monoclinic IGZO (InGaZnO₄) (space group P2/m), vacancy-vacancy pair (VZn–VO), with its cations ordered, on the O site with 2 Ga + 2 Zn neighbours at a mean 1.99 Å, net spin 0 μB at charge +2 and 1 μB at charge +1, in a metastable form at charge +2 | DD-r²SCAN (remark: may be a broken-symmetry spin state; one charge is never the lowest (negative U); such values missed their lab check) | vertical emission energy if radiative (electron capture at charge +2) 1.82 eV | vertical photoionization energy (hole release from charge +2) 2.27 eV
non-crystalline Ta₂O₅ with 4.7 surface OH groups per square nanometer, reaction O-H* + Ru(EtCp)2 → O-Ru(EtCp)* + EtCpH (Ru(EtCp)2 = bis(ethylcyclopentadienyl)ruthenium) at a full inhibitor layer of ethanol (bound by EtOH + OH* → C2H5O* + H2O; 4.7 per nm²), less one molecule per cell,, 1.27 nm² cell | r²SCAN+rVV10 (remark: not checked against measurements; from a constrained structure, not a true saddle; one patch of a glass that a learned potential made; the slab has a lower form) | transition-state energy (relative to the separated reactants) 0.88 eV | activation barrier (from the adsorbed state) 1.74 eV | shift of the transition-state energy by the inhibitor (inhibited less uninhibited surface, each at its best site) 0.75 eV
lone Na atom on a substrate-free h-BN monolayer having a single vacancy at an N site, at the transition state for passing through | r²SCAN+rVV10 | height above the sheet's mid-plane 0.21 Å | Bader charge of Na 0.81 e | Hirshfeld moment of Na 0.00 μB | net spin moment 0 μB | shortest Na-N distance 2.00 Å | shortest Na-B distance 2.28 Å
adsorbate-free monoclinic HfO₂(1̄11) surface, ordered monolayer of the phosphonic acid C18H39O3P (R-PO(OH)2 → RPO3H* + H*, R = octadecyl, H* on a surface anion), 4.58 molecules per nm², 2 per cell | rev-vdW-DF2 (remark: not checked against measurements; a proton has passed between the heads, so the equation gives their average form) | reaction energy per molecule (from the uncoated surface and the gas, negative if favourable) -4.03 eV | reaction energy per area (from the uncoated surface and the gas, negative if favourable) -18.5 eV/nm²
C₂H₂* → CHC* + H* on Ni/Si-terminated NiSi(111) | r²SCAN+rVV10//rev-vdW-DF2 (remark: not checked against measurements) | reaction energy (each species adsorbed separately) 0.73 eV
Ta solute atom at the [001] symmetric tilt Σ5 (310) grain boundary in face-centred cubic Rh, substituting for Rh 1.8 Å from the boundary plane, one solute atom per 0.91 nm² | r2SCAN meta-GGA (remark: this method missed its lab check) | segregation energy from a substitutional site in bulk Rh (negative if bound) 0.12 eV
a-InGaZnO (In:Ga:Zn = 1:3:6), O atom (neighbours Ga at 1.88 Å (which has 4 O), Zn at 1.98 Å (4 O), Zn at 2.10 Å (4 O), In at 2.25 Å (5 O)), defect-free, quenched sample 2, 1 eV broadening, energy scale calibrated to ZnO's measured peak | r²SCAN with half a core hole (remark: such values missed their lab check; a learned potential made the glass) | onset of the O K-edge absorption (where the cross-section reaches 0.25 Mb) 532.28 eV | centroid of the O K-edge absorption (over 528 to 548 eV) 538.70 eV | peak energy of the O K-edge absorption (1st of 3 peaks) 534.0 eV | peak energy of the O K-edge absorption (2nd of 3 peaks) 537.4 eV | peak energy of the O K-edge absorption (3rd of 3 peaks) 542.2 eV
the gas-phase reaction In(OAc) → In + OAc | ωB97M-V//PBE0-D3(BJ) (remark: not checked against measurements; spin-orbit coupling is treated only roughly) | bond dissociation enthalpy at 298 K 428.5 kJ/mol | Gibbs energy of reaction at 298 K and 1 bar 392 kJ/mol | Gibbs energy of reaction at 500 K and 1 bar 367 kJ/mol | Gibbs energy of reaction at 700 K and 1 bar 341 kJ/mol
rutile-based superlattice of TiO₂ and GeO₂ layered parallel to the (001) plane, 3 and 3 cation planes in turn, stress-free, space group Amm2, the ideal rutile cell's axes a ≤ b | DFT-LDA (remark: the same calculation in PBEsol on the r2SCAN+rVV10 structure missed its lab check) | optical permittivity along a 5.69 | optical permittivity along b 5.69 | optical permittivity along c 6.35
Nb(CH₃)₃Cl₂ + SiCl₃ → Nb(CH₃)₃Cl + SiCl₄ reaction with all species adsorbed on Si-terminated NbSi₂(101̄2) | r²SCAN+rVV10//rev-vdW-DF2 (remark: the same calculation in rev-vdW-DF2 missed its lab check; the surface itself rearranges; only an estimate, as no saddle converged) | activation barrier from the separately adsorbed reactants 1.35 eV
the gas-phase dissociative ionization e⁻ + Mg(NEt2)(OH) → Mg(NEt2) + OH⁺ + 2 e⁻ | B2GP-PLYP-D3(BJ)//ωB97X-D3(BJ) (remark: not checked against measurements) | thermochemical threshold energy at 0 K 17.64 eV
SiCl₃CH₃* → CH₃* + SiCl₃* on Si-terminated tetragonal MoSi₂(112) | harmonic transition-state theory on r²SCAN+rVV10//rev-vdW-DF2 (remark: the same calculation in rev-vdW-DF2 missed its lab check on barriers; a lower path, on which other bonds change too, may exist) | log10 of the forward rate constant in s⁻¹ (200 °C) -7.1 | log10 of the forward rate constant in s⁻¹ (300 °C) -3.8 | log10 of the forward rate constant in s⁻¹ (400 °C) -1.4 | log10 of the backward rate constant in s⁻¹ (300 °C, per site at unit coverages) -13.9 | log10 of the reaction probability per collision from the gas (300 °C) -16.2
dissociative electron attachment to gas-phase GaCl₃(CO) giving GaCl₂(CO)⁻ (a weakly bound complex of fragments) + Cl | B2GP-PLYP-D3(BJ)//ωB97X-D3(BJ) (remark: not checked against measurements) | thermochemical threshold energy at 0 K 1.30 eV
gaseous SnCl2(NH2)2, name: diamidodichlorotin | ωB97M-V//ωB97X-D3(BJ) (remark: not checked against measurements) | vertical ionization energy 10.37 eV | adiabatic ionization energy 9.30 eV | vertical electron affinity 0.04 eV | adiabatic electron affinity 1.57 eV | anion vertical detachment energy 3.07 eV
initially clean Ir(111) after adsorption of 11.8 N atoms per nm², 0.76 nm² cell | r²SCAN+rVV10 (remark: from a provisional projection) | mean ICOHP of the intact back bonds to Ir before the modification (surface Ir bonded to 2 N of the added atoms) -1.53 eV | mean ICOHP of the intact back bonds to Ir after the modification (surface Ir bonded to 2 N of the added atoms) -1.15 eV
Y3AlC3 (space group Pmma), r2SCAN structure, axes b < a < c | r²SCAN + Boltzmann transport with a constant mean free path (remark: not checked against measurements; without dispersion, so weakly bound layers or chains may lie too far apart) | transverse orbital magnetoresistance Δρ/ρ (averaged over three axes, with field times mean free path at 100 T nm) 0.84 % | transverse orbital magnetoresistance Δρ/ρ (averaged over three axes, with field times mean free path at 1000 T nm) 36 % | longitudinal orbital magnetoresistance Δρ/ρ (averaged over three axes, with field times mean free path at 100 T nm) 0.28 % | longitudinal orbital magnetoresistance Δρ/ρ (averaged over three axes, with field times mean free path at 1000 T nm) 6.4 %
h-boron nitride, Mg substituting for B (MgB), with the pure elements as reservoirs | r²SCAN+rVV10 with HSE06 band edges (remark: not converged with the cell's size; not checked against measurements) | formation energy with Fermi level in mid gap 5.09 eV | most stable charge with Fermi level in mid gap -1 e
rutile TiO2 with 3 Sc for Ti and 1 interstitial Sc in 12 formula units, lowest arrangement found, stress-free, space group P1 | DD-PBE0 on r²SCAN+rVV10 geometries (remark: not checked against measurements; the rutile cell can't hold a distortion that may lower it) | calculated band gap 3.89 eV
H interstitial near the amorphous Hf₀.₅Zr₀.₅O₂/amorphous SiO₂ interface, 4.5 Å into the amorphous Hf0.5Zr0.5O2 from interface 1, bonded to 1 O at charge +2, bonded to 1 Hf + 1 Zr at charge -2 | TASK (remark: one site in one model; one charge is only metastable; the glass itself may hold the carrier; the same calculation in HSE06 missed its lab check) | transition level above valence band of amorphous Hf0.5Zr0.5O2 (+2/+1) -0.44 eV
bare W(110), reaction AlCl3 → AlCl2* + Cl* at a full inhibitor layer of (dimethylamino)trimethylsilane (bound by SiMe3(NMe2) → SiC5H14N* + ½ H2; 2.0 per nm²), less one molecule per cell,, 1.48 nm² cell | r²SCAN+rVV10 (remark: not checked against measurements) | transition-state energy (relative to the separated reactants) -3.01 eV | activation barrier (from the adsorbed state) 0.11 eV | reaction energy (from the separated reactants to the adsorbed products) -3.07 eV
a-InGaZnO (In:Ga:Zn = 3:2:1), Ga atom (neighbours O at 1.85, 1.89, 1.91 and 2.03 Å; H at 1.67 Å; nearest metal Ga at 2.79 Å; 1.67 Å from the defect) at an O vacancy holding one H (charge -1; as H on metal; the missing O was bonded to 2 In and 2 Ga; nearest metals Ga at 2.0 Å, In at 2.1 Å, In at 2.2 Å, Ga at 2.2 Å and In at 3.5 Å) | LAK ΔSCF on r²SCAN geometries (remark: not checked against measurements; a learned potential made the glass; metals trap two of the electrons, and in HSE06 such forms are almost never as stable as charge +1; without the cell's charged background, about 0.2 eV higher per unit of positive charge) | core-level Ga 2p binding-energy shift (relative to its element's mean in the defect-free film) -0.46 eV
Si(111), with one H on each top Si atom, then modified (added HCl: 2.6 per nm²), recoil ejection of SiCl3 from the surface, kick along the outward normal to the group SiCl3 as a whole, which has 1 Si-Si bond to the surface and whose Si lies 0.82 Å below the highest atom, 1.15 nm² cell at 0 K | HSE06 on r²SCAN geometries (remark: the same calculation in r2SCAN missed its lab check on differences between elements' cohesive energies) | frozen-atom removal energy (to take neutral SiCl3 far away with every atom frozen) 2.78 eV
bare NiAl(110), Si atom (in Cl2HSi; bonded to H and 2 Cl, and to Ni of the surface) of reacted SiHCl3 (split into Cl2HSi (on Ni) and Cl (on Al and Ni)), coverage 1.08 per nm² | r²SCAN on r²SCAN+rVV10 geometries (remark: other products may be lower) | Bader charge of Si (ground state) 1.97 e | Bader charge of Si (with the core hole, counting its charge) 1.12 e | adsorbate's gain of Bader electrons with the core hole (which overstates the charge transfer) 1.09
all-(111) fcc Rh/rock-salt TiN/fcc Rh junction with 3 atomic planes of N-terminated TiN, listed from the bottom up, matched at 9:7:9 surface cells, strained by up to 1.2%, each crystal's close-packed rows turned from the last one's by 19° then 19°, the two leads aligned | r2SCAN meta-GGA (remark: an idealized interface) | interlayer spacing (between the TiN and the upper Rh) 1.71 Å | shortest N-Rh distance (between the TiN and the upper Rh) 1.99 Å | shortest Ti-Rh distance (between the TiN and the upper Rh) 2.98 Å
an isolated pair of neutral Ca and Hf atoms, lowest electronic state found, relative to the separate atoms | scalar-relativistic MP2 (remark: not checked against measurements) | interaction energy (0.45 Å apart) 2627.6 eV | interaction energy (0.5 Å apart) 1873.2 eV | interaction energy (0.6 Å apart) 1024.1 eV | interaction energy (0.7 Å apart) 598.5 eV | interaction energy (0.8 Å apart) 358.0 eV | interaction energy (0.9 Å apart) 219.2 eV
N-doped Ge (Fd-3m, 3.4×10²⁰ cm⁻³, 0.781 at.% substitutional N), periodic array of neutral dopants, at the undoped r2SCAN lattice, no spin-orbit coupling, conduction band edge taken at L | r2SCAN meta-GGA (remark: not checked against measurements) | calculated mean energy of the impurity band in the gap (above the valence band edge) 0.19 eV | calculated bottom of the impurity band in the gap (above the valence band edge) -0.04 eV | calculated top of the impurity band in the gap (above the valence band edge) 0.35 eV | filling of the impurity band in the gap 50 % | share on N of the impurity band in the gap 10 % | share on N's neighbors of the impurity band in the gap 27 %
gaseous SnHEt3⁺, doublet, cation of: triethylhydridotin | ωB97X-D3(BJ) | zero-point energy 5.465 eV
bare (111) surface of Cu₂O, ordered monolayer of the thiol C6HF5S (R-SH → RS* + H*, R = pentafluorophenyl, H* on a surface anion), 3.23 molecules per nm², 2 per cell | rev-vdW-DF2 (remark: this kind of calculation missed its lab check; such changes were mostly too negative; a non-stoichiometric surface may be more stable; the molecules pull a cation off the surface, and may etch it) | change in work function on coating (the step in the vacuum level, with no band bending) 0.09 eV
gaseous Ir(MeCp)(C2H4), name: (ethylene)(methylcyclopentadienyl)iridium | r²SCAN-D4//ωB97X-D3(BJ) (remark: not checked against measurements) | vertical ionization energy 6.87 eV | adiabatic ionization energy 6.64 eV | vertical electron affinity 0.53 eV | adiabatic electron affinity 0.84 eV | anion vertical detachment energy 1.05 eV
H-covered Si(001)-2×1, with its top two layers of Ge, reaction H* + H* → H2(g) (recombinative desorption; both atoms leave one Ge atom) with both atoms from the first of two neighbouring top atoms that aren't dimerised (GeH-H and GeH-H), 2.36 nm² cell | r²SCAN+rVV10 (remark: not checked against measurements) | reaction energy (to the separated products) 0.85 eV | reaction energy (to the adsorbed products, before desorption) 1.07 eV
gaseous GeCl3(NHMe), name: trichloro(methylamino)germane | binary-encounter-Bethe (BEB) theory on Hartree-Fock orbitals with an ωB97M-V threshold (remark: not checked against measurements) | total electron-impact ionization cross section at 70 eV 16.4 Å² | total electron-impact ionization cross section at 100 eV 15.9 Å² | total electron-impact ionization cross section at 200 eV 12.5 Å² | total electron-impact ionization cross section at 500 eV 7.23 Å² | total electron-impact ionization cross section at 1000 eV 4.35 Å²
Sb on Sn's site in free-standing monolayer 1T-SnSe2 | r²SCAN+rVV10 (remark: a lower bound, as the guest's own compounds aren't counted; not checked against measurements) | formation energy when neutral (Sn-rich, with Sb from solid Sb) 0.92 eV | formation energy when neutral (Se-rich, with Sb from solid Sb) -0.19 eV